Simulation summary

the short-circuited Pd(111)/Pca2_1-Hf0.5Zr0.5O2(001)/Pd(111) heterostructure (tFE = 8 cation layers, ordered alloy, Pd (FCC) strained to match the FE, single domain, abrupt metal/FE interfaces, P = 0 for cubic fluorite) was studied in LDA on r2SCAN+rVV10 geometries (remark: the same calculation in r2SCAN+rVV10 missed its lab check; the electrode is strained by up to 5.4%; includes any change in the interface's bonding), where its ΔΦB for electrons (P away from electrode − P toward electrode) equals -0.29 eV.
Within PBEsol on r2SCAN+rVV10 geometries, a (001)-oriented ferroelectric PbTiO3 film (P4mm) sandwiched between short-circuited ruthenium-terminated RuAl(001) electrodes (17 cation layers, TiO2-terminated, CsCl-type RuAl strained to match the film, abrupt interfaces, single domain) (remark: the same calculation in r2SCAN+rVV10 missed its lab check; the electrode is strained by up to 8.0%; carriers spilled into the film in r2SCAN+rVV10, so barriers and fields reflect a pinned band edge, not the interface; includes any change in the interface's bonding) is found to have a ΔΦB for electrons (P away from electrode − P toward electrode) of 0.76 eV.
Within LDA on r2SCAN+rVV10 geometries, a shorted capacitor of polar (Pca21) ZrO2 (111) between Rh(111) electrodes (6 cation planes thick, fcc Rh strained to fit the film, abrupt single-domain model, polarization counted from cubic fluorite) (remark: the same calculation in r2SCAN+rVV10 missed its lab check; includes any change in the interface's bonding) is found to have a ΔΦB for electrons (P away from electrode − P toward electrode) of -0.10 eV.
a shorted metal-ferroelectric-metal structure of Pca2_1 Hf0.5Zr0.5O2(001) with Ti-terminated TiN(111) as top and bottom electrodes (8 cation planes thick, ordered alloy, rock-salt TiN strained to fit the film, abrupt single-domain model, polarization counted from cubic fluorite, with 1/6 O added for each outermost cation at its top interface, at the bottom electrode) was studied in spin-polarized r2SCAN+rVV10 on geometries relaxed without spin (remark: the same calculation in r2SCAN+rVV10 missed its lab check; sensitive to spin; includes any change in the interface's bonding), where its ΔΦB for electrons (P away from electrode − P toward electrode) equals 0.31 eV.